| formula | space group | case | functional | computed smallest direct gap [eV] |
|---|---|---|---|---|
| ordered YAgZr$_{0.5}$Ti$_{0.5}$S$_4$ | C2/m, no. 12 | - | HSE06 | 1.136 |
| YCa$_3$NP$_2$ | Immm, no. 71 | ε_[001] = +0.75%, uniaxial | HSE06 | 1.669 |
| lead(IV) sulfide | P2$_1$/c, no. 14 | - | HSE06 | 1.791 |
| Pb$_7$Se$_3$Te$_4$ | R$\bar{3}$m, no. 166 | ε_[0001] = -1.6%, uniaxial | HSE06 | 1.008 |